Calculated properties

With r2SCAN+D3(BJ), we obtain for monoclinic ordered Mg2SI1.5Br0.5 [Cm, monoclinic] an average of the 6 shortest interatomic distances from the S site of 2.671 Å.
With r2SCAN meta-GGA, we obtain for monoclinic Sn2GeS3 [C2/c, monoclinic] an average of the 6 shortest interatomic distances from the S site of 2.855 Å.
With HSE06 hybrid DFT, we obtain for K2AcBiS4 [P2/m] an average of the 6 shortest interatomic distances from the S site of 3.092 Å.
Calculations on monoclinic ordered Ca2Sn0.5Ge0.5S3 [C2/m, monoclinic] with HSE06 hybrid DFT yield an average of the 6 shortest interatomic distances from the S site of 2.845 Å.
Calculations on monoclinic ScYLi2S4 [P2/m, monoclinic] with DFT (PBEsol) yield an average of the 6 shortest interatomic distances from the S site of 2.646 Å.
With DFT (PBEsol), we obtain for monoclinic HgPb2Sn2S5 [Cm, monoclinic] an average of the 6 shortest interatomic distances from the S site of 2.892 Å.
With HSE06 hybrid DFT, we obtain for monoclinic Tl2ScYS4 [P2/m, monoclinic] an average of the 6 shortest interatomic distances from the S site of 2.952 Å.
Calculations on monoclinic Mn3SO8 [P2, monoclinic] with r2SCAN meta-GGA (remark: not the ground state) yield an average of the 6 shortest interatomic distances from the S site of 1.680 Å.